Relaxed structures from a DFT study of these cases:
- S on C's site with added H near the interface of SiO2 on 4H-SiC(11-20)
- S on C's site near the interface of SiO2 on 4H-SiC(11-20)

They can include metastable forms and reference structures, such as a clean host or a free molecule. Learned potentials proposed many of the starting structures, and made any amorphous part.

A periodic cell (C79H4O57SSi106, charge -1, net moment 1 μB), relaxed in HSE06:
247
Lattice="10.6618 0 0 0 10.0772 0 0.455 0.5969 26.1351" pbc="T T T"
C 8.11 2.114 0.538
Si 2.813 0.151 0.627
C 2.837 2.074 0.589
C 6.425 9.523 0.639
Si 8.128 0.212 0.738
Si 4.583 5.186 0.722
C 4.563 7.076 0.651
C 10.065 7.221 0.749
Si 6.357 7.622 0.676
Si 1.036 2.636 0.781
Si 6.34 2.73 0.783
C 0.951 4.531 0.785
C 6.35 4.6 0.83
Si 9.938 5.352 0.797
C 1.091 9.512 0.751
Si 1.189 7.669 0.896
Si 9.037 2.73 2.147
Si 5.466 0.147 2.178
Si 0.145 0.172 2.229
Si 3.713 2.667 2.188
C 3.703 4.552 2.24
C 7.291 7.11 2.225
Si 3.739 7.714 2.248
Si 9.067 7.773 2.243
C 3.692 9.617 2.189
C 9.035 9.66 2.236
C 5.476 2.037 2.264
C 0.136 2.057 2.269
C 9.045 4.621 2.274
Si 1.931 5.163 2.293
Si 7.269 5.228 2.318
C 2.005 7.032 2.371
Si 2.823 0.167 3.743
C 2.814 2.061 3.736
C 8.154 2.091 3.721
C 6.381 9.62 3.727
Si 8.151 0.198 3.765
Si 1.034 2.682 3.798
Si 6.372 2.685 3.786
C 1.04 4.564 3.818
C 6.372 4.575 3.815
Si 4.602 5.204 3.781
Si 9.936 5.217 3.809
C 4.638 7.102 3.763
C 9.941 7.117 3.78
Si 1.062 7.724 3.824
Si 6.403 7.736 3.768
C 1.051 9.612 3.758
Si 0.162 0.171 5.306
Si 5.489 0.172 5.287
C 0.153 2.061 5.322
C 5.489 2.065 5.313
Si 3.712 2.689 5.288
Si 9.044 2.697 5.292
C 3.716 4.579 5.31
C 9.047 4.585 5.327
Si 1.943 5.209 5.337
Si 7.271 5.215 5.335
C 1.953 7.104 5.338
C 7.283 7.109 5.301
Si 3.729 7.73 5.301
Si 9.051 7.74 5.315
C 3.717 9.618 5.271
C 9.044 9.63 5.291
Si 2.839 0.177 6.817
Si 8.162 0.175 6.833
C 2.826 2.072 6.819
C 8.158 2.072 6.83
Si 4.613 5.221 6.848
C 4.616 7.111 6.825
C 9.949 7.112 6.837
Si 6.389 7.736 6.837
C 1.057 9.624 6.838
C 6.39 9.623 6.816
Si 1.05 2.692 6.856
Si 6.382 2.695 6.851
C 1.056 4.577 6.861
C 6.387 4.584 6.86
Si 9.947 5.218 6.855
Si 1.063 7.733 6.861
C 3.734 9.634 8.328
C 0.164 2.077 8.394
C 5.5 2.075 8.385
Si 3.719 2.694 8.363
Si 9.054 2.698 8.376
C 3.73 4.583 8.379
C 9.06 4.587 8.381
Si 1.953 5.215 8.393
Si 7.287 5.22 8.387
C 1.949 7.099 8.376
C 7.29 7.113 8.364
Si 9.062 7.741 8.37
Si 3.712 7.753 8.372
C 9.055 9.627 8.359
Si 0.164 10.262 8.384
Si 5.499 10.258 8.356
C 2.825 2.066 9.875
C 8.171 2.074 9.914
Si 1.061 2.696 9.941
Si 6.395 2.695 9.926
C 1.072 4.585 9.931
C 6.408 4.585 9.924
Si 4.633 5.212 9.915
Si 9.964 5.225 9.908
C 4.656 7.094 9.859
C 9.97 7.116 9.888
Si 6.413 7.744 9.897
Si 1.094 7.757 9.915
C 1.052 9.643 9.91
C 6.401 9.63 9.891
Si 2.836 10.234 9.868
Si 8.184 10.255 9.902
Si 3.584 7.863 11.15
Si 3.708 2.662 11.413
Si 9.067 2.702 11.448
C 3.737 4.553 11.439
C 9.084 4.591 11.441
Si 7.308 5.222 11.449
C 7.341 7.12 11.422
Si 9.126 7.75 11.427
C 9.086 9.632 11.424
C 3.733 9.679 11.396
Si 5.505 10.265 11.431
C 5.503 2.08 11.464
C 10.832 2.091 11.508
Si 1.969 5.215 11.471
C 1.935 7.1 11.47
Si 10.857 10.265 11.466
C 2.789 2.04 12.894
C 6.43 9.673 12.944
C 8.162 2.061 12.98
Si 6.404 2.687 13.017
C 1.132 4.626 13.042
C 6.441 4.577 13.003
Si 4.629 4.986 13.013
Si 10.005 5.237 12.954
S 4.567 7.134 13.024
C 10.011 7.117 12.967
Si 6.596 7.839 12.951
C 1.079 9.623 13.003
Si 2.866 10.23 12.996
Si 8.192 10.247 12.955
Si 1.083 2.724 13.064
Si 1.139 7.754 13.061
Si 3.62 2.516 14.446
Si 9.048 2.724 14.437
C 9.081 9.56 14.439
C 3.823 9.713 14.391
C 5.439 2.074 14.533
C 9.084 4.61 14.467
Si 7.331 5.308 14.493
C 7.346 7.172 14.499
Si 9.101 7.709 14.478
Si 10.805 10.193 14.529
Si 5.492 10.253 14.518
C 10.793 2.024 14.608
C 3.763 4.453 14.585
Si 2.056 5.338 14.59
C 2.014 7.218 14.667
Si 3.552 8.224 15.281
H 8.571 9.932 15.334
H 2.922 2.101 15.672
O 5.57 2.703 15.842
O 1.014 4.981 15.799
O 6.448 5.046 15.844
O 9.806 6.919 15.788
O 4.866 7.362 15.823
O 6.316 9.521 15.765
Si 10.084 5.292 15.89
O 0.594 9.447 15.917
O 8.514 2.34 15.96
O 0.391 2.412 16.005
Si 5.027 4.268 15.971
Si 6.394 7.89 15.956
Si 1.367 8.054 16.271
O 2.845 8.562 16.725
Si 9.741 2.803 16.938
O 9.652 4.425 17.203
O 4.35 4.564 17.4
O 7.074 7.547 17.4
O 0.911 7.26 17.627
O 9.734 2.092 18.36
Si 7.049 8.125 18.917
Si 4.413 4.289 18.979
O 5.58 8.796 19.05
Si 1.358 7.693 19.12
O 8.364 9.067 19.088
O 3.944 2.795 19.302
O 2.939 7.981 19.309
O 5.945 4.443 19.452
O 0.407 8.961 19.456
O 3.628 10.394 19.564
O 3.47 5.309 19.782
Si 4.154 8.912 19.798
Si 9.274 2.201 19.899
O 7.724 2.599 20.002
O 7.202 7.094 20.149
Si 9.628 9.315 20.084
Si 3.252 1.697 20.232
O 1.122 6.465 20.158
O 1.662 1.95 20.288
O 9.542 0.767 20.55
Si 6.799 3.749 20.631
O 10.148 3.24 20.769
Si 2.335 5.667 20.877
O 7.685 4.881 21.342
Si 0.952 2.927 21.358
O 9.569 8.478 21.446
O 4.415 8.608 21.37
O 1.742 4.317 21.509
Si 7.145 6.372 21.59
O 5.811 3.185 21.75
O 3.716 1.723 21.779
O 5.621 6.391 22.133
O 3.002 6.509 22.089
Si 4.348 7.355 22.383
Si 4.972 2.179 22.662
O 0.975 2.237 22.834
O 8.06 6.985 22.773
Si 8.912 8.348 22.894
O 5.865 0.908 23.037
O 7.911 9.549 23.24
O 4.391 7.9 23.899
Si 7.151 0.676 23.981
O 8.054 2.023 23.959
O 4.507 2.904 24.016
O 10.101 8.274 23.994
O 10.038 3.747 24.075
Si 0.851 3.103 24.193
O 2.211 3.996 24.366
O 7.604 4.557 24.464
Si 8.642 3.292 24.776
Si 3.638 3.658 25.13
Si 3.966 8.347 25.38
Si 10.306 8.979 25.428
O 6.465 10.508 25.446
O 4.327 5.081 25.539
Si 7.787 5.789 25.529
O 7.469 7.409 25.487
O 0.975 9.947 25.543
O 3.872 9.983 25.483
O 9.159 10.117 25.552
O 0.761 2.44 25.668
H 6.019 2.909 25.747
O 9.396 5.643 25.696
O 2.481 7.739 25.71
H 1.928 5.524 26.048

A periodic cell (C79H4O57SSi106, charge -2), relaxed in HSE06:
247
Lattice="10.6618 0 0 0 10.0772 0 0.455 0.5969 26.1351" pbc="T T T"
C 8.105 2.115 0.538
Si 2.81 0.151 0.628
C 2.833 2.075 0.587
C 4.56 7.077 0.649
C 6.422 9.523 0.642
Si 8.124 0.212 0.741
Si 4.579 5.187 0.726
C 10.061 7.222 0.747
Si 6.354 7.622 0.68
C 1.087 9.514 0.749
Si 1.032 2.637 0.784
Si 6.335 2.731 0.787
C 0.946 4.532 0.784
C 6.346 4.601 0.831
Si 9.933 5.353 0.8
Si 1.186 7.67 0.896
Si 5.462 0.147 2.183
Si 0.142 0.172 2.232
Si 3.709 2.668 2.193
Si 9.033 2.731 2.152
C 3.7 4.553 2.24
C 7.287 7.11 2.224
Si 9.063 7.773 2.247
C 3.688 9.618 2.185
C 9.032 9.66 2.235
C 5.472 2.037 2.263
C 0.132 2.057 2.267
C 9.041 4.622 2.273
Si 1.927 5.163 2.296
Si 7.264 5.228 2.324
Si 3.735 7.714 2.252
C 2.001 7.032 2.365
Si 2.819 0.167 3.745
C 2.811 2.062 3.733
C 8.149 2.091 3.719
C 6.377 9.62 3.726
Si 8.147 0.197 3.769
Si 1.031 2.682 3.801
Si 6.368 2.685 3.792
C 1.037 4.564 3.815
C 6.368 4.575 3.815
Si 4.598 5.207 3.788
Si 9.932 5.217 3.813
C 4.633 7.103 3.762
C 9.938 7.117 3.777
Si 1.06 7.723 3.825
Si 6.397 7.736 3.774
C 1.048 9.611 3.753
Si 0.159 0.168 5.309
Si 5.484 0.17 5.294
C 0.149 2.058 5.316
C 5.486 2.065 5.313
Si 3.708 2.693 5.294
Si 9.041 2.697 5.296
C 3.714 4.582 5.311
C 9.042 4.584 5.325
Si 1.94 5.21 5.341
Si 7.266 5.216 5.342
C 1.95 7.104 5.329
C 7.276 7.109 5.301
Si 3.727 7.729 5.316
Si 9.044 7.739 5.318
C 3.713 9.617 5.264
C 9.041 9.629 5.288
Si 2.839 0.181 6.816
Si 8.159 0.173 6.836
C 2.821 2.074 6.814
C 8.155 2.072 6.828
C 4.603 7.118 6.836
C 9.942 7.111 6.83
Si 6.373 7.733 6.848
C 1.054 9.622 6.834
C 6.39 9.621 6.813
Si 1.047 2.69 6.856
Si 6.379 2.697 6.858
C 1.051 4.569 6.854
C 6.383 4.585 6.861
Si 4.607 5.233 6.859
Si 9.946 5.217 6.858
Si 1.058 7.726 6.858
C 1.929 7.074 8.344
C 3.745 9.655 8.304
C 0.163 2.078 8.387
C 5.503 2.075 8.386
Si 3.714 2.687 8.373
Si 9.057 2.699 8.379
C 3.729 4.576 8.38
C 9.061 4.586 8.381
Si 1.951 5.207 8.391
Si 7.287 5.221 8.393
C 7.293 7.112 8.363
Si 9.068 7.736 8.378
Si 3.67 7.779 8.44
C 9.051 9.624 8.354
Si 0.158 10.264 8.386
Si 5.499 10.258 8.357
C 2.825 2.05 9.873
C 8.177 2.068 9.913
Si 1.071 2.688 9.941
Si 6.4 2.692 9.93
C 1.075 4.577 9.931
C 6.415 4.575 9.925
Si 4.637 5.208 9.921
Si 9.973 5.234 9.909
C 4.687 7.068 9.856
C 9.986 7.12 9.884
Si 6.413 7.735 9.904
Si 1.16 7.778 9.91
C 6.402 9.626 9.893
C 1.027 9.661 9.906
Si 2.836 10.175 9.87
Si 8.184 10.248 9.905
Si 3.478 7.937 10.963
Si 3.708 2.651 11.408
Si 9.073 2.699 11.448
C 3.743 4.542 11.443
C 9.088 4.587 11.44
Si 7.313 5.221 11.449
C 7.35 7.116 11.427
Si 9.137 7.743 11.421
C 9.086 9.627 11.429
C 3.749 9.706 11.419
Si 5.508 10.261 11.439
C 5.51 2.078 11.466
C 10.835 2.087 11.511
Si 1.976 5.21 11.474
C 1.924 7.075 11.49
Si 10.856 10.262 11.465
C 2.791 2.036 12.899
C 8.165 2.054 12.98
Si 6.406 2.686 13.016
C 1.134 4.613 13.046
C 6.447 4.573 13.005
Si 4.636 5.013 13.011
Si 10.012 5.232 12.951
S 4.558 7.137 13.003
C 10.015 7.11 12.97
Si 6.571 7.82 12.952
C 1.086 9.616 13.002
C 6.434 9.664 12.952
Si 2.878 10.224 13.002
Si 8.192 10.237 12.957
Si 1.087 2.717 13.064
Si 1.147 7.743 13.055
Si 3.624 2.517 14.442
Si 9.052 2.716 14.432
C 9.089 9.554 14.44
C 3.82 9.715 14.416
C 5.443 2.07 14.534
C 9.089 4.603 14.467
Si 7.335 5.306 14.489
C 7.353 7.167 14.501
Si 9.105 7.703 14.473
Si 5.492 10.247 14.52
Si 10.813 10.183 14.526
C 10.795 2.014 14.609
C 3.768 4.451 14.583
Si 2.06 5.331 14.585
C 2.015 7.209 14.669
Si 3.565 8.203 15.271
H 8.579 9.924 15.335
H 2.931 2.106 15.673
O 5.573 2.702 15.845
O 1.021 4.976 15.803
O 6.457 5.04 15.847
O 9.81 6.913 15.789
O 6.324 9.517 15.771
Si 10.09 5.287 15.884
O 4.876 7.355 15.851
Si 6.402 7.886 15.949
O 0.605 9.443 15.921
O 8.517 2.336 15.961
O 0.396 2.403 16.008
Si 5.031 4.267 15.959
Si 1.376 8.046 16.262
O 2.854 8.533 16.727
Si 9.745 2.801 16.931
O 9.659 4.422 17.204
O 4.36 4.564 17.398
O 7.087 7.549 17.401
O 0.905 7.267 17.631
O 9.735 2.092 18.359
Si 7.056 8.127 18.91
Si 4.417 4.298 18.971
Si 1.357 7.702 19.114
O 5.587 8.794 19.058
O 8.365 9.078 19.096
O 3.944 2.809 19.311
O 2.938 7.992 19.32
O 5.946 4.451 19.46
O 0.411 8.972 19.464
O 3.642 10.404 19.564
O 3.475 5.322 19.774
Si 4.159 8.918 19.796
Si 9.278 2.207 19.894
O 7.727 2.605 20.006
O 7.214 7.097 20.146
Si 9.631 9.325 20.086
Si 3.257 1.703 20.232
O 1.123 6.475 20.159
O 1.665 1.95 20.29
O 9.544 0.777 20.556
Si 6.801 3.754 20.634
O 10.152 3.249 20.763
Si 2.34 5.676 20.868
O 7.686 4.885 21.347
Si 0.955 2.933 21.353
O 9.572 8.488 21.449
O 4.415 8.618 21.372
O 1.751 4.322 21.498
Si 7.149 6.378 21.586
O 3.716 1.727 21.781
O 5.815 3.187 21.754
O 5.624 6.401 22.128
O 3.006 6.513 22.085
Si 4.35 7.362 22.381
Si 4.972 2.183 22.666
O 0.975 2.247 22.83
O 8.063 6.99 22.771
Si 8.911 8.355 22.894
O 5.863 0.911 23.04
O 7.907 9.553 23.238
O 4.389 7.903 23.898
Si 7.15 0.68 23.985
O 8.052 2.027 23.958
O 4.504 2.91 24.015
O 10.098 8.28 23.994
O 10.034 3.749 24.073
Si 0.849 3.109 24.193
O 2.21 4.001 24.361
O 7.603 4.56 24.464
Si 8.639 3.295 24.781
Si 3.635 3.661 25.134
Si 3.963 8.349 25.382
Si 10.301 8.981 25.432
O 6.462 10.509 25.446
O 4.325 5.084 25.538
Si 7.784 5.79 25.534
O 7.465 7.41 25.486
O 0.968 9.951 25.54
O 3.867 9.985 25.479
O 9.152 10.119 25.55
O 0.76 2.443 25.664
H 6.018 2.914 25.747
O 9.393 5.644 25.695
O 2.476 7.743 25.704
H 1.924 5.527 26.048

A periodic cell (C79H5O57SSi106, charge -1), relaxed in r2SCAN:
248
Lattice="10.6618 0 0 0 10.0772 0 0.455 0.5969 26.1351" pbc="T T T"
C 8.104 2.122 0.504
Si 2.816 0.166 0.602
C 2.831 2.087 0.566
C 4.564 7.088 0.639
C 6.425 9.531 0.623
Si 8.126 0.224 0.708
Si 4.579 5.197 0.694
C 10.064 7.232 0.725
Si 6.355 7.634 0.651
C 1.098 9.524 0.734
Si 1.027 2.644 0.756
Si 6.334 2.738 0.752
C 0.943 4.541 0.754
C 6.346 4.61 0.792
Si 9.931 5.363 0.76
Si 1.19 7.679 0.864
Si 9.031 2.741 2.118
Si 0.14 0.184 2.203
Si 5.461 0.16 2.158
C 5.472 2.049 2.238
C 0.13 2.068 2.245
Si 3.708 2.68 2.167
C 3.697 4.563 2.215
C 9.039 4.632 2.241
C 7.286 7.119 2.2
Si 3.733 7.724 2.23
Si 9.062 7.782 2.216
C 3.688 9.628 2.171
C 9.03 9.67 2.209
Si 1.925 5.174 2.266
Si 7.261 5.236 2.287
C 1.999 7.043 2.343
Si 2.816 0.179 3.725
Si 8.145 0.207 3.741
C 2.808 2.072 3.718
C 8.148 2.1 3.696
C 4.629 7.111 3.747
Si 6.396 7.744 3.746
C 1.044 9.621 3.732
C 6.374 9.628 3.706
Si 1.027 2.694 3.777
Si 6.366 2.695 3.764
C 1.033 4.575 3.793
C 6.365 4.584 3.789
Si 4.594 5.212 3.761
Si 9.927 5.225 3.783
C 9.932 7.126 3.753
Si 1.053 7.732 3.797
Si 0.154 0.18 5.281
Si 5.484 0.179 5.266
C 0.148 2.072 5.302
C 5.482 2.073 5.293
Si 3.704 2.697 5.274
Si 9.037 2.705 5.271
C 3.707 4.586 5.293
C 9.038 4.592 5.303
Si 1.932 5.219 5.319
Si 7.263 5.221 5.315
C 1.94 7.113 5.311
C 7.273 7.116 5.282
Si 3.716 7.737 5.282
Si 9.044 7.747 5.288
C 3.709 9.627 5.259
C 9.035 9.638 5.269
Si 2.82 0.181 6.809
Si 8.154 0.184 6.816
C 2.82 2.078 6.812
C 8.149 2.077 6.808
Si 1.042 2.704 6.845
Si 6.374 2.699 6.835
C 1.047 4.591 6.848
C 6.376 4.588 6.842
Si 4.601 5.22 6.835
Si 9.934 5.224 6.839
C 4.604 7.113 6.807
C 9.934 7.119 6.81
Si 1.05 7.742 6.842
Si 6.376 7.742 6.819
C 1.044 9.63 6.807
C 6.378 9.628 6.8
C 7.265 7.115 8.347
Si 3.701 7.739 8.335
Si 9.04 7.738 8.343
C 3.721 9.628 8.33
C 9.046 9.632 8.345
Si 5.492 10.256 8.348
Si 0.166 0.197 8.353
C 0.154 2.087 8.378
C 5.492 2.078 8.372
Si 3.713 2.704 8.358
Si 9.042 2.703 8.359
C 3.718 4.593 8.372
C 9.045 4.582 8.36
Si 1.938 5.237 8.39
Si 7.275 5.221 8.376
C 1.929 7.127 8.365
C 9.918 7.084 9.834
C 2.831 2.08 9.881
C 8.161 2.085 9.898
Si 1.048 2.698 9.942
Si 6.388 2.699 9.922
C 1.065 4.584 9.926
C 6.396 4.591 9.919
Si 4.619 5.211 9.915
Si 9.946 5.211 9.895
C 4.619 7.108 9.862
Si 6.396 7.746 9.891
Si 0.993 7.789 9.937
C 6.383 9.63 9.877
C 1.073 9.674 9.855
Si 2.828 10.275 9.864
Si 8.158 10.271 9.891
Si 3.649 7.801 11.271
Si 3.714 2.653 11.431
Si 9.071 2.695 11.445
C 3.74 4.541 11.448
C 9.078 4.581 11.44
Si 7.306 5.231 11.45
C 1.993 7.067 11.38
C 7.315 7.125 11.408
Si 9.158 7.788 11.394
C 3.716 9.639 11.396
C 9.036 9.669 11.407
Si 10.845 10.208 11.446
Si 5.507 10.25 11.43
C 5.506 2.067 11.469
C 10.833 2.088 11.5
Si 1.97 5.202 11.474
Si 0.744 7.98 12.393
C 2.804 2.018 12.914
C 8.166 2.058 12.987
Si 6.413 2.683 13.027
C 6.441 4.575 13.012
Si 4.627 4.966 13.029
Si 10.001 5.215 12.967
C 9.92 7.063 12.972
Si 6.608 7.83 12.959
C 1.091 9.668 13.038
C 6.426 9.662 12.954
Si 2.875 10.198 13.045
Si 8.188 10.249 12.956
Si 1.09 2.715 13.069
C 1.149 4.647 13.068
S 4.557 7.125 13.116
H 1.882 7.677 14.095
C 9.092 9.544 14.44
C 3.852 9.665 14.441
C 5.451 2.056 14.545
Si 3.631 2.499 14.469
Si 9.046 2.705 14.455
C 9.083 4.586 14.486
Si 7.339 5.296 14.509
C 7.352 7.164 14.518
Si 9.117 7.688 14.502
Si 5.516 10.24 14.539
C 10.793 2.005 14.616
C 3.778 4.425 14.609
Si 10.816 10.175 14.556
Si 2.084 5.319 14.67
C 2.195 7.158 15.004
H 8.585 9.915 15.337
Si 3.632 8.276 15.514
H 2.93 2.073 15.689
O 1.006 4.921 15.834
O 9.818 6.894 15.814
O 6.376 9.539 15.785
O 5.583 2.684 15.878
O 6.46 5.035 15.867
Si 10.081 5.263 15.916
O 8.507 2.305 15.976
O 0.394 2.374 16.041
Si 5.041 4.252 15.994
O 4.938 7.407 16.02
Si 6.478 7.909 16.005
O 0.598 9.426 15.952
Si 1.434 8.111 16.428
O 2.875 8.745 16.905
Si 9.734 2.764 16.961
O 9.636 4.39 17.228
O 4.347 4.572 17.413
O 7.213 7.567 17.422
O 0.939 7.283 17.741
O 9.731 2.038 18.381
Si 7.118 8.134 18.941
Si 4.426 4.297 18.992
O 5.624 8.765 19.037
O 8.407 9.114 19.127
Si 1.388 7.715 19.233
O 3.961 2.799 19.311
O 5.967 4.452 19.447
O 2.977 7.966 19.406
O 0.468 9.015 19.541
O 3.691 10.387 19.583
O 3.487 5.318 19.802
Si 4.216 8.903 19.821
Si 9.285 2.197 19.921
O 7.727 2.577 20.012
Si 9.666 9.346 20.134
Si 3.265 1.689 20.227
O 7.264 7.101 20.175
O 1.669 1.932 20.263
O 1.134 6.481 20.259
O 9.57 0.789 20.634
Si 6.81 3.742 20.628
O 10.171 3.266 20.747
Si 2.368 5.659 20.922
Si 0.968 2.913 21.341
O 7.724 4.855 21.338
O 4.51 8.598 21.39
O 1.786 4.288 21.521
O 9.58 8.452 21.455
Si 7.19 6.346 21.601
O 5.801 3.194 21.738
O 3.695 1.73 21.787
O 5.662 6.35 22.14
O 3.051 6.497 22.131
Si 4.408 7.338 22.395
Si 4.968 2.179 22.651
O 0.967 2.211 22.814
O 8.094 6.945 22.803
Si 8.918 8.328 22.9
O 5.859 0.897 23.001
O 7.903 9.526 23.224
Si 7.145 0.669 23.947
O 8.05 2.02 23.912
O 4.456 7.9 23.905
O 4.52 2.905 24.011
O 10.035 3.752 24.036
O 10.117 8.269 23.986
Si 0.845 3.095 24.164
O 2.208 3.99 24.33
O 7.595 4.56 24.422
Si 8.634 3.293 24.731
Si 3.634 3.667 25.106
Si 3.98 8.36 25.366
Si 10.31 8.991 25.409
O 6.454 10.516 25.414
O 4.316 5.099 25.508
Si 7.78 5.801 25.483
O 7.464 7.428 25.454
O 0.982 9.959 25.504
O 3.877 9.998 25.457
O 9.16 10.13 25.52
O 0.749 2.443 25.645
H 6.015 2.911 25.721
O 9.391 5.661 25.653
O 2.488 7.75 25.677
H 1.924 5.532 26.018

A periodic cell (C79H5O57SSi106, charge -1), relaxed in r2SCAN:
248
Lattice="10.6618 0 0 0 10.0772 0 0.455 0.5969 26.1351" pbc="T T T"
C 8.103 2.123 0.51
Si 2.812 0.165 0.61
C 2.827 2.087 0.574
C 4.559 7.087 0.639
C 6.423 9.531 0.625
Si 8.124 0.223 0.714
Si 4.575 5.195 0.7
C 10.059 7.231 0.734
Si 6.352 7.634 0.658
C 1.094 9.523 0.743
Si 1.024 2.645 0.768
Si 6.331 2.737 0.76
C 0.941 4.541 0.763
C 6.343 4.609 0.801
Si 9.928 5.362 0.773
Si 1.185 7.679 0.876
Si 9.029 2.742 2.13
Si 0.138 0.183 2.217
Si 5.458 0.161 2.165
C 5.469 2.05 2.245
Si 3.705 2.681 2.177
C 3.695 4.564 2.221
C 7.281 7.12 2.208
Si 3.73 7.724 2.24
Si 9.058 7.783 2.229
C 3.685 9.628 2.175
C 9.026 9.67 2.216
C 0.127 2.068 2.255
C 9.036 4.633 2.252
Si 1.922 5.175 2.276
Si 7.258 5.237 2.298
C 1.995 7.044 2.352
Si 2.814 0.178 3.734
C 2.807 2.073 3.725
C 8.144 2.102 3.705
C 1.042 9.622 3.745
C 6.371 9.631 3.714
Si 8.142 0.208 3.751
Si 1.025 2.694 3.787
Si 6.363 2.697 3.775
C 1.03 4.575 3.801
C 6.362 4.586 3.798
Si 4.591 5.217 3.772
Si 9.924 5.227 3.794
C 4.625 7.114 3.755
C 9.929 7.128 3.767
Si 1.052 7.734 3.81
Si 6.39 7.746 3.758
Si 0.153 0.18 5.299
Si 5.478 0.182 5.28
C 0.144 2.07 5.309
C 5.48 2.077 5.303
Si 3.702 2.703 5.284
Si 9.034 2.708 5.282
C 3.705 4.592 5.303
C 9.034 4.595 5.314
Si 1.931 5.221 5.328
Si 7.258 5.227 5.326
C 1.939 7.115 5.323
C 7.266 7.121 5.294
Si 3.718 7.74 5.306
Si 9.036 7.75 5.305
C 3.705 9.629 5.263
C 9.034 9.64 5.279
Si 2.83 0.193 6.815
Si 8.15 0.185 6.824
C 2.815 2.085 6.815
C 8.148 2.083 6.822
Si 1.039 2.702 6.847
Si 6.371 2.709 6.846
C 1.041 4.582 6.85
Si 9.934 5.228 6.847
C 4.592 7.129 6.835
C 9.93 7.122 6.826
Si 1.046 7.738 6.849
Si 6.363 7.745 6.837
C 1.046 9.633 6.834
C 6.379 9.633 6.81
C 6.373 4.597 6.854
Si 4.596 5.242 6.85
C 1.92 7.09 8.347
C 3.734 9.663 8.317
Si 0.148 0.198 8.381
Si 5.489 0.194 8.35
C 0.155 2.089 8.387
C 5.494 2.088 8.383
Si 3.704 2.697 8.372
Si 9.047 2.711 8.37
C 3.717 4.587 8.382
C 9.048 4.597 8.377
Si 1.938 5.219 8.385
Si 7.273 5.233 8.384
C 7.276 7.125 8.366
Si 9.054 7.748 8.368
Si 3.667 7.784 8.427
C 9.039 9.636 8.352
C 2.818 2.056 9.884
C 8.165 2.081 9.913
Si 1.062 2.696 9.937
Si 6.388 2.707 9.922
C 1.06 4.586 9.933
C 6.397 4.591 9.926
Si 4.618 5.22 9.921
Si 9.956 5.243 9.903
C 4.661 7.083 9.87
C 9.968 7.131 9.883
Si 6.389 7.749 9.901
Si 1.146 7.791 9.908
C 6.386 9.64 9.897
C 1.011 9.672 9.913
Si 2.825 10.17 9.89
Si 8.172 10.263 9.897
Si 3.451 7.954 10.972
Si 3.695 2.666 11.415
Si 9.06 2.711 11.443
C 9.066 4.597 11.44
Si 7.293 5.238 11.447
C 7.32 7.133 11.434
Si 9.102 7.754 11.405
C 9.076 9.638 11.43
Si 5.5 10.281 11.438
C 5.499 2.097 11.47
C 10.822 2.093 11.515
C 3.724 4.559 11.458
Si 1.953 5.214 11.475
C 1.9 7.08 11.503
C 3.742 9.711 11.476
Si 10.845 10.274 11.462
C 2.779 2.048 12.923
C 6.437 9.683 12.948
Si 8.193 10.257 12.95
C 8.154 2.072 12.985
Si 6.403 2.724 13.005
C 1.096 4.602 13.044
C 6.427 4.604 13.016
Si 4.615 5.041 13.021
Si 9.973 5.232 12.954
C 9.959 7.113 12.955
Si 1.058 7.743 13.017
Si 6.556 7.835 12.965
C 1.078 9.618 13.024
Si 2.861 10.245 13.032
Si 1.063 2.716 13.069
S 4.553 7.158 13.079
H 2.874 7.522 14.415
C 9.077 9.566 14.441
C 5.445 2.114 14.526
Si 3.618 2.552 14.454
Si 9.024 2.728 14.451
C 9.055 4.618 14.489
Si 7.306 5.329 14.51
C 7.346 7.197 14.528
Si 9.1 7.717 14.472
C 3.866 9.785 14.482
Si 10.791 10.195 14.534
Si 5.576 10.31 14.493
C 10.769 2.018 14.62
C 3.74 4.474 14.6
Si 1.999 5.269 14.585
C 1.867 7.149 14.652
H 8.584 9.948 15.341
H 2.941 2.115 15.687
O 0.986 4.933 15.823
O 9.852 6.931 15.78
Si 3.853 8.699 15.774
O 6.382 9.597 15.783
O 5.585 2.744 15.853
O 6.398 5.121 15.865
Si 10.06 5.279 15.911
O 0.589 9.432 15.919
O 8.482 2.336 15.974
O 0.369 2.382 16.049
Si 5 4.297 15.987
Si 6.532 7.958 16.014
O 4.942 7.57 16.161
Si 1.324 8.019 16.256
O 2.734 8.646 16.875
Si 9.708 2.786 16.964
O 9.617 4.416 17.227
O 4.33 4.581 17.422
O 7.264 7.619 17.425
O 0.944 7.192 17.621
O 9.688 2.066 18.383
Si 4.45 4.266 18.993
Si 7.109 8.148 18.959
O 5.598 8.751 19.017
Si 1.384 7.641 19.122
O 8.374 9.144 19.176
O 3.957 2.772 19.292
O 2.97 7.935 19.328
O 6.005 4.379 19.414
O 0.433 8.917 19.439
O 3.652 10.359 19.541
O 3.555 5.3 19.835
Si 4.184 8.879 19.806
Si 9.299 2.179 19.945
O 7.737 2.517 20.106
Si 9.688 9.317 20.124
Si 3.264 1.665 20.217
O 1.157 6.409 20.156
O 7.242 7.089 20.165
O 1.672 1.918 20.267
O 9.665 0.767 20.609
Si 6.812 3.714 20.65
O 10.182 3.26 20.756
Si 2.382 5.639 20.899
O 7.706 4.854 21.34
Si 0.979 2.901 21.35
O 4.468 8.589 21.371
O 1.807 4.273 21.51
O 9.623 8.437 21.456
Si 7.171 6.345 21.603
O 5.764 3.213 21.746
O 3.715 1.68 21.767
O 5.641 6.359 22.134
O 3.016 6.511 22.109
Si 4.379 7.339 22.395
Si 4.962 2.165 22.655
O 0.979 2.21 22.825
O 8.084 6.961 22.784
Si 8.931 8.331 22.896
O 5.879 0.9 22.993
O 7.926 9.542 23.2
Si 7.161 0.67 23.949
O 8.056 2.027 23.915
O 4.428 7.906 23.898
O 4.492 2.876 24.011
O 10.037 3.752 24.035
O 10.114 8.263 23.995
Si 0.846 3.098 24.175
O 2.206 3.997 24.335
O 7.597 4.565 24.425
Si 8.637 3.299 24.742
Si 3.63 3.661 25.115
Si 3.971 8.361 25.373
Si 10.305 8.989 25.42
O 6.458 10.506 25.407
O 4.323 5.09 25.508
Si 7.779 5.8 25.497
O 7.463 7.427 25.458
O 0.973 9.961 25.514
O 3.872 9.999 25.46
O 9.153 10.128 25.522
O 0.747 2.446 25.653
H 6.013 2.909 25.725
O 9.39 5.657 25.663
O 2.481 7.751 25.684
H 1.921 5.532 26.027
